Calculated properties

formula; space group; system; functional; remark; result
Ag2AsPSe2; P21/m; 1 + 1 superlattice; HSE06; doubtful: the average over energy may be far from the value at the Fermi level itself, and can even change the other way; electronic DOS in a window of about ±0.4 eV centered on the Fermi energy 0.082 states/eV per atom
Mn4BC; #124; 1 + 1 superlattice; r2SCAN; -; electronic DOS in a window of about ±0.4 eV centered on the Fermi energy 1.086 states/eV per atom
SrRhNiSb2; P4/nmm; -; PBEsol; -; electronic DOS in a window of about ±0.4 eV centered on the Fermi energy 0.601 states/eV per atom
Hf4InGaC2; R-3m; 2 + 2 superlattice; r2SCAN; -; electronic DOS in a window of about ±0.4 eV centered on the Fermi energy 0.272 states/eV per atom
Pt3Mo; #221; -; rev-vdW-DF2; -; "electronic DOS in a window of about ±0.4 eV centered on the Fermi energy 1.154 states/eV per atom; spin polarization near the Fermi level 12.42 %; highest spin moment of any atom 1.193 μB"
CdNiPtTi; #119; -; LDA; -; electronic DOS in a window of about ±0.4 eV centered on the Fermi energy 0.781 states/eV per atom
Cr2V; #139; -; TM; -; electronic DOS in a window of about ±0.4 eV centered on the Fermi energy 0.639 states/eV per atom
Cu4YLaLi2P4; #164; 1 + 1 superlattice; SCAN; -; electronic DOS in a window of about ±0.4 eV centered on the Fermi energy 0.076 states/eV per atom
MoCs2I3Br3; #156; 1 + 1 superlattice; PBEsol; -; "electronic DOS in a window of about ±0.4 eV centered on the Fermi energy 0.417 states/eV per atom; spin polarization near the Fermi level 93.64 %; highest spin moment of any atom 1.618 μB"
Al2Pd4NbTi; #187; 1 + 1 superlattice; TPSS; -; electronic DOS in a window of about ±0.4 eV centered on the Fermi energy 0.631 states/eV per atom
Ni3Rh; #139; -; PBEsol; -; "electronic DOS in a window of about ±0.4 eV centered on the Fermi energy 1.565 states/eV per atom; spin polarization near the Fermi level -28.42 %; highest spin moment of any atom 0.696 μB"
W4B3C3; #38; 1 + 1 superlattice; BLYP; doubtful: the cells may differ in a second way, such as a distortion that only some of them made, so their differences needn't come from the stated change; electronic DOS in a window of about ±0.4 eV centered on the Fermi energy 0.372 states/eV per atom
WBC; #10; 1 + 1 superlattice; vdW-DF3-opt1; -; electronic DOS in a window of about ±0.4 eV centered on the Fermi energy 0.307 states/eV per atom
Sc3PS2; #71; -; LDA; -; electronic DOS in a window of about ±0.4 eV centered on the Fermi energy 0.439 states/eV per atom
Co2Ru2TiHfSc2; #99; 1 + 1 superlattice; AM05; -; "electronic DOS in a window of about ±0.4 eV centered on the Fermi energy 0.514 states/eV per atom; spin polarization near the Fermi level 2.62 %; highest spin moment of any atom 0.378 μB"
NbMo2Co3; P-6m2; -; PBEsol; -; "electronic DOS in a window of about ±0.4 eV centered on the Fermi energy 1.150 states/eV per atom; spin polarization near the Fermi level -10.92 %; highest spin moment of any atom 0.589 μB"